According to revPBE, SnHfO4 (space group No. 65) has a cell volume per atom of 13.0 A^3/atom.
According to DFT-PBEsol, Ta2O5 (space group No. 65) (at 5 GPa) has a maximum first-shell bond length around oxygen of 2.180 Å and a relative volume variation of -2.063 %.
According to DFT (LDA), TiSi2O6 (space group No. 21) (+2.4% biaxial strain in the (100) plane) has a total energy per atom referenced to zero strain of 8.645 meV per atom and a direction-averaged in-plane stress σ_ip (positive for tension) of 3.920 GPa.
According to DFT-PBEsol, TaSiC2 (space group No. 156) has a bulk modulus of 215 GPa.
According to PBE+D3(BJ), Nb2O5 (space group No. 11) (+1.2% uniaxial strain along [100]) has a unit-cell edge length a of 6.767 Å, a b-axis lattice constant of 3.797 Å, a lattice parameter c of 7.011 Å, a calculated density of 4.901 g cm⁻³, an average nearest-neighbor distance of 1.845 Å and a minimum first-shell distance around O of 1.718 Å. As measured, unstrained Nb2O5 (phase not stated) has a density of 4.47 g/cm³ (theoretical (fully dense)).
According to DFT-PBE, Zr3Fe2Si3 (space group No. 63) has a heat of formation of -0.80 eV atom⁻¹.
According to MACE-MPA-0 (machine-learned potential), RhNiAl2 (space group P4/mmm) has a Hill shear modulus of 86.68 GPa, a VRH-averaged elastic modulus E of 224.4 GPa, an elastic stiffness constant C11 of 263.9 GPa, an elastic stiffness constant C12 of 142.8 GPa, an elastic stiffness constant C13 of 140.1 GPa and an elastic stiffness constant C33 of 265.1 GPa.
At the DFT-PBEsol level, AlGa2PAs2 (space group No. 44) shows a heat of formation of -0.39 eV atom⁻¹.
At the WC level, CoPt4Ni3Si8 (space group Pm) (+0.8% uniaxial strain along [001]) shows a computed energy band gap of 0.00 eV.
According to PET-OMat-S (machine-learned potential), SrB6 (space group Pm-3m) (remark: without LO-TO splitting) has a highest Γ-point phonon frequency of 1187 1/cm.
According to PET-MAD-S 1.6 (machine-learned potential), HfTiIr2Si4 (space group No. 6) has a cell volume per atom of 14.9 A^3/atom.
At the MACE-MPA-0 (machine-learned potential) level, PdAuAgIn (space group No. 216) (-0.75% biaxial strain in the (111) plane) shows a cell volume per atom of 17.9 A^3/atom.
At the PBE+D3(BJ) level, MgP2TiS6 (space group No. 5) (remark: not the ground state) shows a total magnetic moment per atom of 0.17 Bohr magnetons per atom.
According to DFT-PBE, Ir2GaPb (space group No. 187) (on the lattice of Ir2GaSb) has an electronic density of states near the Fermi level (within about 0.2 eV) of 0.513 states/eV per atom and an avg. Fermi velocity v_F of 3.956 10⁵ m/s.
According to PBEsol+U, MnNiCl4 (space group No. 65) (+1.5% shear strain between [001] and [010]) has a total magnetic moment per atom of 0.50 Bohr magnetons per atom.
According to MACE-MPA-0 (machine-learned potential), InAg7O4 (space group No. 10) has a bulk modulus of 40 GPa.